Relaxed structures from a DFT study of La on Hf's site near the interface of monoclinic HfO2(001) on amorphous SiO2

They can include metastable forms and reference structures, such as a clean host or a free molecule. Learned potentials proposed many of the starting structures, and made any amorphous part.

A periodic cell (Hf49LaO178Si39, charge -1), relaxed in r2SCAN:
267
Lattice="11.4649 0 0 0.1224 11.5557 0 0 0 26.6217" pbc="T T T"
O 0.511 4.088 0.047
O 10.43 1.862 0.093
O 2.893 8.728 0.07
O 3.384 11.316 0.055
O 1.118 6.73 0.154
O 7.954 8.974 0.175
O 5.941 4.029 0.265
O 2.717 2.279 0.482
O 0.59 9.297 0.476
O 9.57 5.335 0.584
O 6.403 6.558 0.647
O 7.374 0.22 0.682
Hf 5.594 11.345 0.668
La 3.997 6.766 0.895
Hf 10.04 9.062 0.958
Hf 0.721 2.257 1.212
Hf 7.5 4.721 1.156
Hf 9.022 0.897 1.412
Hf 4.598 3.085 1.389
Hf 2.356 10.105 1.545
Hf 0.156 5.632 1.582
O 5.692 9.528 1.741
O 1.16 0.345 1.781
O 8.181 2.794 1.766
O 3.483 4.731 1.779
Hf 7.01 7.998 1.772
O 10.638 7.386 2.024
O 5.456 1.441 2.383
O 10.071 10.763 2.385
O 0.887 3.764 2.547
O 3.187 8.475 2.638
O 10.76 1.784 2.736
O 7.84 6.158 2.708
O 3.899 10.992 2.718
O 6.203 4.123 2.798
O 8.675 8.693 2.767
O 1.634 6.273 2.888
O 8.121 0.637 3.315
O 3.49 2.792 3.292
O 10.403 5.163 3.308
O 5.724 7.486 3.336
O 1.145 9.753 3.257
Hf 0.185 0.029 3.639
Hf 7.12 2.39 3.629
Hf 2.611 4.607 3.688
Hf 4.79 9.324 3.698
Hf 9.531 6.958 3.761
Hf 3.982 1.027 4.045
Hf 1.758 7.952 4.131
Hf 8.671 10.36 4.085
Hf 10.852 3.376 4.154
Hf 6.329 5.692 4.221
O 1.927 0.75 4.432
O 6.648 10.012 4.383
O 8.836 3.1 4.499
O 4.305 5.384 4.499
O 11.243 7.578 4.617
O 5.87 1.335 5.036
O 1.3 3.634 5.12
O 10.533 10.571 5.054
O 8.238 5.943 5.233
O 3.65 8.243 5.172
O 11.134 1.478 5.34
O 4.368 10.711 5.329
O 6.585 3.807 5.381
O 8.95 8.404 5.406
O 2.051 6.096 5.46
O 3.593 2.024 5.94
O 1.364 9.01 5.931
O 8.265 11.301 5.928
O 10.499 4.371 6.007
O 5.948 6.662 6.044
Hf 1.585 1.736 6.278
Hf 6.273 10.964 6.264
Hf 8.483 4.068 6.358
Hf 3.917 6.359 6.376
Hf 10.854 8.629 6.358
Hf 9.901 0.422 6.706
Hf 5.317 2.744 6.708
Hf 3.109 9.654 6.743
Hf 0.779 5.065 6.795
Hf 7.717 7.354 6.816
O 8.959 2.229 7.129
O 6.717 9.14 7.101
O 2.144 11.45 7.061
O 4.377 4.538 7.151
O 11.317 6.863 7.262
O 6.213 1.04 7.654
O 1.659 3.354 7.727
O 10.88 10.289 7.659
O 8.583 5.65 7.833
O 4.002 7.963 7.783
O 4.781 10.527 7.928
O 0.097 1.296 7.953
O 7.016 3.631 8
O 2.453 5.919 8.068
O 9.355 8.198 8.06
O 8.825 0.084 8.528
O 2.004 9.297 8.521
O 4.295 2.434 8.554
O 11.167 4.714 8.657
O 6.658 7.035 8.7
Hf 7.913 1.875 8.899
Hf 5.668 8.815 8.935
Hf 1.093 11.116 8.876
Hf 3.331 4.208 8.98
Hf 10.241 6.516 9.087
Hf 4.713 0.597 9.279
Hf 0.172 2.894 9.374
Hf 7.11 5.207 9.45
Hf 9.388 9.84 9.36
Hf 2.503 7.557 9.458
O 2.716 0.246 9.677
O 7.4 9.531 9.732
O 9.641 2.446 9.87
O 5.101 4.892 9.876
O 0.541 7.102 9.944
O 11.267 10.122 10.216
O 6.599 0.834 10.254
O 2.034 3.169 10.314
O 4.434 7.733 10.407
O 0.466 0.987 10.55
O 7.339 3.292 10.543
O 8.968 5.394 10.454
O 5.143 10.229 10.515
O 2.836 5.595 10.658
O 9.7 7.918 10.748
O 4.327 1.614 11.079
O 2.118 8.846 11.125
O 8.976 10.953 11.149
O 11.265 3.857 11.28
Hf 2.324 1.2 11.527
O 6.717 6.112 11.539
Hf 9.226 3.621 11.6
Hf 4.714 5.918 11.641
Hf 7.07 10.444 11.604
Hf 0.13 8.249 11.722
Hf 6.141 2.186 11.794
Hf 10.763 11.526 11.837
Hf 3.864 9.46 11.905
Hf 1.567 4.581 12.041
Hf 8.434 7.013 12.363
O 7.543 8.744 12.376
O 3.047 11.144 12.37
O 5.016 3.841 12.506
O 1.477 6.883 12.593
O 11.015 9.832 12.73
O 9.65 1.643 12.807
O 2.545 2.877 12.85
O 7.216 0.656 12.886
O 4.02 7.717 13.025
O 0.712 0.66 13.147
O 7.615 3.062 13.056
O 9.374 4.909 13.121
O 5.477 10.483 13.096
O 10.502 7.054 13.176
O 3.301 5.391 13.297
Si 4.002 3.074 13.546
O 4.787 1.572 13.613
Si 8.258 1.694 13.65
Si 2.73 6.884 13.61
O 0.504 4.776 13.68
Si 10.608 5.572 13.952
Si 5.045 0.026 14.244
O 1.615 9.828 14.278
O 8.111 6.917 14.356
Si 0.854 11.299 14.468
O 3.86 3.464 15.064
O 2.31 7.408 15.092
O 3.947 11.001 15.094
O 10.81 11.051 15.064
O 8.213 1.666 15.277
O 6.147 0.235 15.398
Si 1.611 8.802 15.548
O 8.961 9.143 15.523
O 10.428 5.385 15.558
O 1.553 0.427 15.712
Si 8.255 7.678 15.748
O 11.52 8.651 15.946
Si 10.352 9.794 15.993
Si 6.897 1.383 16.234
Si 2.92 11.124 16.317
O 6.01 2.745 16.416
O 6.788 7.846 16.387
Si 4.611 3.584 16.473
O 4.766 5.174 16.702
O 2.432 9.61 16.708
O 9.079 6.949 16.977
Si 10.288 5.884 17.085
O 3.568 2.992 17.545
O 10.223 10.34 17.493
O 3.453 0.335 17.569
O 0.203 6.583 17.567
O 7.209 0.788 17.706
O 4.605 7.712 17.653
Si 6.125 8.303 17.769
Si 4.236 6.144 17.894
O 6.371 9.889 17.861
O 2.662 5.992 18.137
O 10.034 4.734 18.244
Si 3.119 1.701 18.388
O 1.541 1.715 18.702
Si 7.053 11.081 18.716
Si 1.245 6.388 18.78
O 6.717 7.658 19.149
Si 10.086 10.602 19.067
O 5.056 5.609 19.178
O 10.773 0.39 19.437
O 8.492 10.711 19.386
O 1.385 7.75 19.618
O 4.02 1.736 19.711
Si 10.739 4.41 19.705
O 0.684 5.212 19.737
Si 0.415 1.486 19.851
O 10.783 9.395 19.898
O 5.949 11.356 19.861
O 11.049 2.855 19.971
Si 6.198 6.387 20.008
O 7.431 5.402 20.296
O 1.844 10.164 20.449
Si 0.765 8.944 20.489
Si 4.857 0.779 20.701
O 9.833 4.867 20.966
O 1.209 1.031 21.21
O 5.482 6.79 21.412
O 5.913 1.677 21.516
O 3.705 0.004 21.573
Si 8.35 5.001 21.569
Si 2.218 11.263 21.6
O 5.29 4.163 21.916
O 0.579 8.499 22.036
O 7.793 3.578 22.183
Si 6.286 2.977 22.384
Si 5.031 5.662 22.488
O 8.261 6.208 22.665
O 3.503 5.712 22.924
O 1.729 10.625 23.025
Si 0.755 9.344 23.41
O 5.955 5.844 23.807
O 6.026 2.468 23.907
O 10.775 9.835 23.913
Si 7.374 6.566 24.001
O 10.074 0.72 24.299
O 1.66 4.668 24.303
O 7.139 8.119 24.35
O 11.178 3.007 24.415
Si 3.174 5.182 24.44
O 3.449 1.442 24.54
O 8.27 10.397 24.48
O 1.335 8.411 24.582
O 10.701 5.532 24.789
Si 9.797 10.772 24.781
Si 4.746 2.422 24.885
O 4.082 3.888 24.863
Si 0.307 4.372 25.064
Si 11.028 1.628 25.195
O 8.145 5.869 25.242
Si 7.286 9.419 25.331
O 3.436 6.35 25.45
O 1.059 1.062 25.643
O 5.919 10.185 25.684
Si 9.639 6.194 25.808
Si 2.696 1.081 25.938
O 10.01 7.731 26.014
Si 1.443 8.195 26.181
O 5.121 1.728 26.328
O 9.987 10.788 26.389

A periodic cell (Hf49LaO178Si39, net moment 1 μB), relaxed in r2SCAN:
267
Lattice="11.4649 0 0 0.1224 11.5557 0 0 0 26.6217" pbc="T T T"
O 10.452 1.86 0.089
O 0.518 4.107 0.054
O 2.876 8.79 0.066
O 7.925 8.899 0.145
O 3.449 11.368 0.094
O 5.972 4.058 0.166
O 1.153 6.761 0.177
O 2.734 2.296 0.511
O 0.569 9.318 0.486
O 9.564 5.34 0.57
O 7.359 0.195 0.723
O 6.345 6.373 0.686
Hf 5.587 11.29 0.735
La 3.912 6.803 0.922
Hf 10.026 9.047 0.96
Hf 0.72 2.263 1.222
Hf 7.625 4.681 1.203
Hf 9.043 0.844 1.395
Hf 4.565 3.078 1.471
Hf 0.175 5.643 1.589
Hf 2.352 10.123 1.565
O 8.182 2.775 1.721
Hf 7.003 7.905 1.733
O 5.707 9.461 1.728
O 1.17 0.355 1.788
O 3.512 4.738 1.795
O 10.635 7.383 2.027
O 5.445 1.423 2.405
O 10.07 10.728 2.391
O 0.896 3.767 2.553
O 3.183 8.481 2.643
O 10.754 1.777 2.728
O 7.867 6.106 2.693
O 8.627 8.656 2.749
O 3.947 10.969 2.706
O 6.207 4.078 2.766
O 1.655 6.271 2.883
O 8.139 0.626 3.31
O 3.48 2.777 3.293
O 10.407 5.157 3.294
O 5.74 7.451 3.322
O 1.152 9.758 3.265
Hf 7.116 2.351 3.65
Hf 0.18 0.029 3.655
Hf 2.597 4.607 3.721
Hf 4.808 9.293 3.71
Hf 9.536 6.954 3.776
Hf 3.981 1 4.069
Hf 1.76 7.955 4.145
Hf 8.666 10.335 4.09
Hf 10.851 3.369 4.16
Hf 6.323 5.657 4.227
O 1.931 0.732 4.432
O 6.645 10.002 4.379
O 8.832 3.1 4.475
O 4.311 5.353 4.502
O 11.249 7.567 4.613
O 5.874 1.321 5.039
O 1.301 3.623 5.122
O 10.533 10.563 5.052
O 8.235 5.934 5.22
O 3.658 8.228 5.17
O 11.137 1.471 5.334
O 4.371 10.697 5.326
O 6.587 3.788 5.371
O 8.955 8.396 5.395
O 2.058 6.078 5.451
O 3.594 2.012 5.938
O 1.367 8.996 5.934
O 8.264 11.283 5.921
O 10.496 4.362 5.998
O 5.948 6.641 6.031
Hf 1.584 1.723 6.292
Hf 6.274 10.948 6.28
Hf 8.483 4.058 6.364
Hf 3.918 6.346 6.39
Hf 10.854 8.62 6.369
Hf 9.899 0.41 6.713
Hf 5.317 2.733 6.724
Hf 0.777 5.054 6.808
Hf 7.715 7.341 6.819
Hf 3.112 9.643 6.757
O 8.954 2.217 7.115
O 6.714 9.123 7.093
O 2.148 11.439 7.06
O 4.381 4.527 7.154
O 11.319 6.853 7.258
O 6.21 1.024 7.653
O 1.658 3.339 7.725
O 10.882 10.276 7.657
O 8.582 5.636 7.821
O 4.003 7.947 7.781
O 0.096 1.283 7.947
O 4.782 10.512 7.928
O 7.014 3.616 7.995
O 9.353 8.186 8.05
O 2.452 5.904 8.065
O 8.825 0.073 8.523
O 2.006 9.287 8.521
O 4.293 2.423 8.553
O 11.167 4.704 8.651
O 6.66 7.024 8.69
Hf 7.914 1.865 8.906
Hf 5.668 8.802 8.947
Hf 1.093 11.107 8.885
Hf 3.333 4.199 8.992
Hf 10.239 6.508 9.094
Hf 4.71 0.586 9.29
Hf 0.171 2.884 9.382
Hf 9.388 9.827 9.369
Hf 7.107 5.197 9.459
Hf 2.503 7.546 9.471
O 2.714 0.24 9.675
O 7.397 9.527 9.726
O 9.639 2.439 9.862
O 5.1 4.88 9.877
O 0.541 7.089 9.944
O 11.27 10.117 10.215
O 6.599 0.83 10.254
O 2.034 3.164 10.313
O 8.971 5.385 10.444
O 4.439 7.726 10.405
O 0.464 0.982 10.547
O 7.34 3.285 10.542
O 5.142 10.223 10.517
O 2.839 5.592 10.661
O 9.7 7.917 10.736
O 4.326 1.609 11.076
O 2.122 8.834 11.124
O 8.977 10.946 11.144
O 11.264 3.847 11.277
Hf 2.321 1.196 11.534
O 6.717 6.101 11.529
Hf 9.226 3.611 11.606
Hf 7.069 10.443 11.609
Hf 4.713 5.907 11.654
Hf 0.129 8.242 11.726
Hf 6.138 2.182 11.801
Hf 10.762 11.521 11.842
Hf 3.868 9.453 11.914
Hf 1.564 4.578 12.051
Hf 8.429 7.008 12.368
O 7.535 8.738 12.365
O 3.047 11.136 12.363
O 5.013 3.838 12.51
O 1.477 6.876 12.598
O 11.012 9.824 12.727
O 9.649 1.642 12.803
O 2.544 2.873 12.849
O 7.22 0.653 12.885
O 4.024 7.7 13.02
O 0.717 0.658 13.14
O 7.615 3.058 13.055
O 9.369 4.907 13.116
O 5.477 10.484 13.098
O 10.497 7.049 13.166
O 3.296 5.382 13.303
O 4.787 1.569 13.608
Si 3.999 3.071 13.554
Si 2.73 6.878 13.618
Si 8.259 1.691 13.655
O 0.493 4.769 13.677
Si 10.601 5.571 13.953
Si 5.048 0.026 14.251
O 8.101 6.916 14.35
O 1.619 9.833 14.275
Si 0.862 11.305 14.47
O 3.849 3.451 15.073
O 2.315 7.415 15.093
O 3.951 10.999 15.098
O 10.815 11.057 15.055
O 8.216 1.67 15.279
O 6.151 0.245 15.4
Si 1.614 8.81 15.55
O 8.968 9.143 15.492
O 10.426 5.401 15.555
O 1.561 0.438 15.708
Si 8.248 7.69 15.738
O 11.522 8.657 15.938
Si 10.352 9.797 15.98
Si 6.897 1.395 16.239
Si 2.924 11.134 16.322
O 6.012 2.76 16.409
O 6.78 7.887 16.364
Si 4.611 3.594 16.477
O 4.758 5.188 16.688
O 2.429 9.621 16.71
O 9.06 6.956 16.968
Si 10.275 5.897 17.084
O 10.206 10.34 17.479
O 3.456 0.351 17.569
O 3.578 3.009 17.562
O 0.183 6.604 17.575
O 4.598 7.73 17.631
O 7.2 0.807 17.714
Si 6.113 8.331 17.749
Si 4.227 6.164 17.876
O 6.346 9.917 17.859
O 2.652 6.015 18.116
O 10.024 4.738 18.233
Si 3.117 1.713 18.393
O 1.538 1.723 18.697
Si 7.042 11.097 18.72
Si 1.237 6.392 18.775
O 6.715 7.681 19.122
Si 10.076 10.603 19.053
O 5.047 5.634 19.165
O 10.77 0.387 19.421
O 8.483 10.716 19.38
O 1.374 7.739 19.64
O 4.007 1.742 19.724
Si 10.737 4.409 19.688
O 0.689 5.197 19.716
Si 0.405 1.488 19.837
O 10.771 9.393 19.883
O 5.951 11.376 19.878
O 11.032 2.853 19.962
Si 6.198 6.412 19.981
O 7.431 5.427 20.27
Si 0.746 8.943 20.488
O 1.831 10.159 20.455
Si 4.843 0.785 20.713
O 9.836 4.881 20.951
O 1.194 1.033 21.202
O 5.494 6.817 21.393
Si 8.35 5.022 21.538
O 3.688 0.006 21.582
O 5.882 1.684 21.554
Si 2.202 11.267 21.594
O 5.269 4.186 21.897
O 0.542 8.515 22.042
O 7.783 3.603 22.152
Si 6.277 3.009 22.368
Si 5.031 5.69 22.461
O 8.268 6.226 22.645
O 3.507 5.77 22.913
O 1.702 10.642 23.028
Si 0.736 9.358 23.409
O 5.959 5.852 23.783
O 6.05 2.554 23.918
Si 7.369 6.59 23.963
O 10.761 9.835 23.954
O 10.09 0.726 24.315
O 1.664 4.757 24.319
O 7.111 8.144 24.307
O 11.246 3.003 24.414
Si 3.182 5.26 24.43
O 8.253 10.418 24.498
O 3.541 1.466 24.611
O 1.324 8.424 24.582
O 10.685 5.512 24.784
Si 9.782 10.787 24.795
Si 4.785 2.52 24.905
O 4.063 3.95 24.862
Si 0.325 4.387 25.065
Si 11.062 1.63 25.193
O 8.137 5.926 25.23
Si 7.262 9.42 25.315
O 3.471 6.418 25.448
O 1.096 1.06 25.649
O 5.909 10.192 25.708
Si 9.636 6.206 25.784
Si 2.722 1.105 25.962
O 10.045 7.728 26.014
Si 1.429 8.232 26.18
O 5.227 1.916 26.385
O 9.942 10.804 26.416

A periodic cell (Hf49LaO178Si39, charge +1), relaxed in r2SCAN:
267
Lattice="11.4649 0 0 0.1224 11.5557 0 0 0 26.6217" pbc="T T T"
O 0.542 4.046 0.02
O 10.446 1.836 0.066
O 1.155 6.685 0.134
O 2.947 8.687 0.08
O 3.416 11.34 0.075
O 7.851 8.997 0.192
O 5.871 4.37 0.339
O 0.627 9.24 0.437
O 2.753 2.284 0.497
Hf 5.61 11.43 0.511
O 9.615 5.209 0.575
O 7.4 0.091 0.774
La 4.119 6.77 0.902
Hf 10.101 8.971 0.927
Hf 7.627 4.473 1.119
Hf 0.734 2.226 1.195
O 7.326 6.626 1.291
Hf 9.108 0.771 1.383
Hf 4.6 3.141 1.42
Hf 0.198 5.574 1.547
O 5.385 9.591 1.518
Hf 2.38 10.075 1.534
O 8.166 2.642 1.68
O 1.172 0.312 1.766
O 3.492 4.785 1.804
O 10.694 7.317 2.005
Hf 6.975 8.557 2.006
O 5.412 1.403 2.363
O 10.124 10.709 2.394
O 0.895 3.726 2.541
O 7.804 6.074 2.589
O 3.162 8.399 2.63
O 10.763 1.746 2.71
O 6.265 4.027 2.791
O 8.832 8.652 2.75
O 1.593 6.232 2.918
O 3.763 10.938 2.87
O 5.673 7.41 3.15
O 1.146 9.719 3.246
O 8.188 0.595 3.32
O 3.507 2.804 3.275
O 10.366 5.108 3.257
Hf 0.216 0.007 3.64
Hf 7.114 2.284 3.644
Hf 2.567 4.595 3.715
Hf 4.676 9.296 3.715
Hf 9.612 6.922 3.758
O 6.723 9.769 3.848
Hf 3.969 1.03 4.051
Hf 10.838 3.334 4.146
Hf 1.737 7.923 4.137
Hf 8.746 10.327 4.081
Hf 6.236 5.646 4.205
O 1.924 0.762 4.442
O 8.81 3.075 4.454
O 4.273 5.347 4.519
O 11.241 7.541 4.638
O 5.884 1.279 5.037
O 1.278 3.617 5.121
O 8.185 5.93 5.076
O 10.562 10.563 5.071
O 3.621 8.231 5.168
O 11.119 1.471 5.334
O 4.491 10.651 5.346
O 6.553 3.79 5.375
O 8.961 8.387 5.389
O 2.042 6.077 5.468
O 3.595 2.014 5.933
O 1.355 8.993 5.934
O 8.217 11.219 5.88
O 10.467 4.378 5.964
O 5.918 6.668 5.982
Hf 1.566 1.731 6.297
Hf 8.457 4.054 6.331
Hf 3.885 6.352 6.408
Hf 10.843 8.626 6.393
Hf 6.253 11.022 6.378
Hf 9.877 0.412 6.71
Hf 5.292 2.765 6.735
Hf 0.747 5.051 6.808
Hf 7.689 7.357 6.772
Hf 3.089 9.647 6.773
O 6.682 9.139 7.038
O 8.914 2.211 7.09
O 2.151 11.447 7.061
O 4.376 4.547 7.165
O 11.31 6.859 7.263
O 6.184 1.04 7.672
O 1.642 3.343 7.726
O 8.55 5.655 7.743
O 10.86 10.284 7.664
O 3.984 7.959 7.777
O 0.069 1.28 7.938
O 7.005 3.618 7.995
O 9.331 8.194 8.042
O 4.773 10.529 7.955
O 2.436 5.909 8.072
O 8.78 0.071 8.494
O 1.992 9.297 8.521
O 4.278 2.44 8.56
O 11.135 4.703 8.632
O 6.642 7.035 8.653
Hf 7.904 1.88 8.92
Hf 1.073 11.118 8.894
Hf 3.313 4.214 9.012
Hf 5.651 8.805 8.952
Hf 10.219 6.516 9.089
Hf 4.674 0.606 9.325
Hf 0.156 2.893 9.386
Hf 7.086 5.211 9.44
Hf 9.369 9.831 9.373
Hf 2.483 7.552 9.487
O 2.687 0.255 9.687
O 7.375 9.536 9.714
O 9.625 2.44 9.852
O 5.087 4.894 9.877
O 0.518 7.09 9.946
O 11.253 10.13 10.213
O 6.578 0.849 10.257
O 2.018 3.178 10.318
O 8.954 5.377 10.389
O 4.429 7.739 10.396
O 0.442 0.996 10.549
O 7.323 3.299 10.54
O 5.126 10.233 10.525
O 2.829 5.607 10.666
O 9.68 7.925 10.734
O 4.301 1.623 11.092
O 2.107 8.836 11.127
O 8.957 10.965 11.128
O 11.245 3.862 11.264
O 6.712 6.119 11.52
Hf 2.291 1.21 11.559
Hf 9.206 3.627 11.6
Hf 7.047 10.466 11.61
Hf 4.707 5.915 11.664
Hf 0.109 8.244 11.737
Hf 6.123 2.199 11.812
Hf 10.742 11.531 11.847
Hf 3.855 9.465 11.924
Hf 1.545 4.593 12.062
Hf 8.406 7.035 12.392
O 7.515 8.764 12.368
O 3.025 11.143 12.359
O 5 3.857 12.509
O 1.462 6.877 12.601
O 10.983 9.83 12.721
O 9.635 1.662 12.79
O 7.211 0.669 12.881
O 2.53 2.889 12.861
O 4.013 7.698 13.011
O 0.701 0.663 13.142
O 7.604 3.074 13.054
O 9.341 4.94 13.09
O 5.46 10.508 13.095
O 10.482 7.065 13.176
O 3.279 5.387 13.306
O 4.778 1.592 13.614
Si 3.987 3.094 13.565
Si 2.717 6.885 13.622
Si 8.25 1.707 13.655
O 0.457 4.772 13.671
Si 10.571 5.58 13.957
Si 5.04 0.046 14.259
O 1.604 9.839 14.272
O 8.099 6.943 14.365
Si 0.85 11.313 14.477
O 3.854 3.483 15.081
O 2.309 7.427 15.093
O 3.939 11.018 15.095
O 10.803 11.062 15.054
O 8.215 1.682 15.275
O 6.15 0.257 15.398
O 8.958 9.16 15.525
O 10.384 5.381 15.553
Si 1.606 8.82 15.553
O 1.551 0.447 15.709
Si 8.253 7.699 15.768
O 11.515 8.664 15.944
Si 10.35 9.81 15.999
Si 6.9 1.404 16.241
Si 2.917 11.146 16.326
O 6.013 2.765 16.411
O 6.785 7.865 16.396
Si 4.617 3.606 16.489
O 4.783 5.195 16.713
O 2.426 9.631 16.707
O 9.084 6.965 16.983
Si 10.281 5.884 17.089
O 0.217 6.562 17.536
O 10.236 10.359 17.496
O 3.452 0.36 17.57
O 3.576 3.016 17.562
O 7.215 0.814 17.711
O 4.603 7.739 17.657
Si 6.117 8.342 17.771
O 6.362 9.927 17.843
Si 4.249 6.168 17.902
O 2.678 6 18.139
O 10.028 4.743 18.256
Si 3.119 1.723 18.399
O 1.543 1.731 18.717
Si 7.057 11.102 18.714
Si 1.25 6.389 18.763
Si 10.088 10.617 19.071
O 5.08 5.65 19.19
O 6.717 7.719 19.158
O 10.774 0.403 19.447
O 8.492 10.722 19.381
O 1.372 7.758 19.592
O 4.021 1.749 19.722
Si 10.749 4.419 19.709
O 0.693 5.219 19.729
Si 0.417 1.496 19.863
O 10.779 9.409 19.909
O 5.96 11.373 19.867
O 11.053 2.866 19.995
Si 6.214 6.444 20.014
O 7.459 5.482 20.324
O 1.85 10.162 20.447
Si 0.765 8.946 20.475
Si 4.859 0.785 20.701
O 9.855 4.89 20.981
O 1.21 1.026 21.223
O 5.498 6.832 21.428
O 5.903 1.685 21.536
O 3.713 0.006 21.577
Si 8.374 5.027 21.574
Si 2.229 11.26 21.593
O 5.272 4.187 21.889
O 0.595 8.49 22.028
O 7.79 3.604 22.159
Si 6.283 3.009 22.35
Si 5.03 5.684 22.466
O 8.303 6.189 22.734
O 3.51 5.765 22.934
O 1.762 10.611 23.03
Si 0.822 9.309 23.402
O 5.949 5.816 23.803
O 6.043 2.547 23.9
Si 7.363 6.529 24.021
O 10.864 9.774 24.001
O 10.123 0.675 24.298
O 1.649 4.787 24.317
O 11.241 2.986 24.378
Si 3.182 5.237 24.44
O 7.105 8.077 24.403
O 8.345 10.327 24.457
O 3.522 1.434 24.582
O 1.426 8.353 24.556
O 10.64 5.477 24.789
Si 9.856 10.73 24.788
Si 4.767 2.486 24.867
O 4.043 3.913 24.869
Si 0.312 4.37 25.042
Si 11.063 1.618 25.168
O 8.061 5.828 25.329
Si 7.289 9.427 25.294
O 3.519 6.368 25.486
O 5.959 10.301 25.539
O 1.091 1.064 25.651
Si 9.592 6.117 25.828
Si 2.714 1.096 25.946
O 9.934 7.663 26.036
Si 1.517 8.14 26.153
O 5.233 1.886 26.339
O 9.985 10.757 26.417
